First-principles data

G₀W₀@r²SCAN (with r²SCAN's spin-orbit coupling added) gives Na2BiNbO6 (space group P21/c) a calculated Eg^dir (G0W0+SOC) of 2.91 eV and a calculated energy of the minimum direct gap above Eg in G₀W₀ with SO coupling of 0.00 eV.
G₀W₀@r²SCAN (with r²SCAN's spin-orbit coupling added) predicts that Ca2MgTe3 (space group R-3m) has a calculated Eg^dir (G0W0+SOC) of 3.56 eV and a calculated energy of the minimum direct gap above Eg in G₀W₀ with SO coupling of 0.93 eV.
G₀W₀@r²SCAN (with r²SCAN's spin-orbit coupling added) gives ordered BeTe₀.₅Se₀.₅ (space group P4̄m2, tetragonal) a calculated Eg^dir (G0W0+SOC) of 3.01 eV and a calculated energy of the minimum direct gap above Eg in G₀W₀ with SO coupling of 0.00 eV.
G₀W₀@r²SCAN (with r²SCAN's spin-orbit coupling added) gives BeTe (space group F4̄3m, cubic) a calculated Eg^dir (G0W0+SOC) of 4.75 eV and a calculated energy of the minimum direct gap above Eg in G₀W₀ with SO coupling of 1.79 eV.
G₀W₀@r²SCAN (with r²SCAN's spin-orbit coupling added) gives NH₄GaSiO₄ (space group Pna2₁, orthorhombic) a calculated Eg^dir (G0W0+SOC) of 7.51 eV and a calculated energy of the minimum direct gap above Eg in G₀W₀ with SO coupling of 0.02 eV.
G₀W₀@r²SCAN (with r²SCAN's spin-orbit coupling added) gives HfNbONS₂ (space group R3m, rhombohedral) a calculated Eg^dir (G0W0+SOC) of 1.81 eV and a calculated energy of the minimum direct gap above Eg in G₀W₀ with SO coupling of 0.19 eV.
G₀W₀@r²SCAN (with r²SCAN's spin-orbit coupling added) gives ZnGeTeO₆ (space group P4₂nm, tetragonal) a calculated Eg^dir (G0W0+SOC) of 3.17 eV and a calculated energy of the minimum direct gap above Eg in G₀W₀ with SO coupling of 0.00 eV.
G₀W₀@r²SCAN (with r²SCAN's spin-orbit coupling added) gives stibiocolumbite (NbSbO₄) a calculated Eg^dir (G0W0+SOC) of 4.17 eV and a calculated energy of the minimum direct gap above Eg in G₀W₀ with SO coupling of 0.12 eV.
G₀W₀@r²SCAN (with r²SCAN's spin-orbit coupling added) gives TlBa₂NbO₆ (space group R3̄m, rhombohedral) a calculated Eg^dir (G0W0+SOC) of 4.26 eV and a calculated energy of the minimum direct gap above Eg in G₀W₀ with SO coupling of 0.06 eV.
G₀W₀@r²SCAN (with r²SCAN's spin-orbit coupling added) predicts that InAlP2 (space group P-4m2) has a calculated Eg^dir (G0W0+SOC) of 2.66 eV and a calculated energy of the minimum direct gap above Eg in G₀W₀ with SO coupling of 0.26 eV.
G₀W₀@r²SCAN (with r²SCAN's spin-orbit coupling added) predicts that Na4ZnP2 (space group R-3m) has a calculated Eg^dir (G0W0+SOC) of 2.34 eV and a calculated energy of the minimum direct gap above Eg in G₀W₀ with SO coupling of 0.15 eV.
G₀W₀@r²SCAN (with r²SCAN's spin-orbit coupling added) predicts that ZnInSbTe (space group R3m, rhombohedral) has a calculated Eg^dir (G0W0+SOC) of 0.87 eV and a calculated energy of the minimum direct gap above Eg in G₀W₀ with SO coupling of 0.00 eV.